Simulation summary

ωB97X-D3(BJ) gives the gas-phase ligand exchange Ta((CH3)3CN)(N(CH3)2)3 + AlH3 → TaH((CH3)3CN)(N(CH3)2)2 + AlH2(N(CH3)2) a newly formed Ta–H bond distance in product 1 of 1.82 Å, a Mayer bond order of the new Ta-H bond in the first product of 0.98, a Hirshfeld stockholder charge on the first product's tantalum atom of 0.59 e, a d(Al–N) of the new bond in the second product of 1.77 Å, a Mayer bond order of the second product's new aluminum–nitrogen bond of 1.20 and an Al Hirshfeld charge (product 2) of 0.49 e.
ωB97X-D3(BJ) predicts that gaseous TaH2F (name: fluorodihydridotantalum) has a center–ligand internuclear distance R(Ta–H) of 1.792 Å, a Ta–F interatomic distance of 1.858 Å, a F-Ta-H bond angle of 122 degrees and a bond angle ∠(H–Ta–H) of 117 degrees.